Simulation summary

Compound & Space group & Theory & Result \\
\hline
LaAu6Al4 & P-6m2 & r2SCAN meta-GGA & states at the Fermi level per eV per atom of its element (La 5d) 0.88; states at the Fermi level per eV per atom of its element (La 4f) 0.075; states at the Fermi level per eV per atom of its element (Au 5d) 0.10; states at the Fermi level per eV per atom of its element (Al 3p) 0.35 \\
tetragonal MnRh4In3 & P4/mmm & r2SCAN meta-GGA & states at the Fermi level per eV per atom of its element (Mn 3d) 0.13; states at the Fermi level per eV per atom of its element (Rh 4d) 0.22; states at the Fermi level per eV per atom of its element (In 5s) 0.013; states at the Fermi level per eV per atom of its element (In 5p) 0.11 \\
trigonal BaSrAu & P3m1 & r2SCAN+rVV10 & states at the Fermi level per eV per atom of its element (Ba 5d) 1.09; states at the Fermi level per eV per atom of its element (Sr 4d) 0.89; states at the Fermi level per eV per atom of its element (Au 5d) 0.033 \\
Y6Pd2Al & Immm & r2SCAN meta-GGA & states at the Fermi level per eV per atom of its element (Y 4d) 0.81; states at the Fermi level per eV per atom of its element (Pd 4d) 0.11; states at the Fermi level per eV per atom of its element (Al 3p) 0.26 \\
tetragonal NiPt3 & I4/mmm & r2SCAN meta-GGA & states at the Fermi level per eV per atom of its element (Ni 3d) 1.68; states at the Fermi level per eV per atom of its element (Pt 5d) 0.99 \\
SrLaMnO4 & I4mm & r2SCAN+U & states at the Fermi level per eV per atom of its element (Sr 4d) 0.013; states at the Fermi level per eV per atom of its element (La 5d) 0.018; states at the Fermi level per eV per atom of its element (La 4f) 0.008; states at the Fermi level per eV per atom of its element (Mn 3d) 0.43; states at the Fermi level per eV per atom of its element (O 2p) 0.12 \\
tetragonal La2AgSn & P4/mmm & r2SCAN meta-GGA & states at the Fermi level per eV per atom of its element (La 5d) 0.96; states at the Fermi level per eV per atom of its element (La 4f) 0.090; states at the Fermi level per eV per atom of its element (Ag 4d) 0.059; states at the Fermi level per eV per atom of its element (Sn 5s) 0.018; states at the Fermi level per eV per atom of its element (Sn 5p) 0.30 \\
triclinic Ni13Pt2 & P-1 & r2SCAN meta-GGA & states at the Fermi level per eV per atom of its element (Ni 3d) 0.92; states at the Fermi level per eV per atom of its element (Pt 5d) 0.44 \\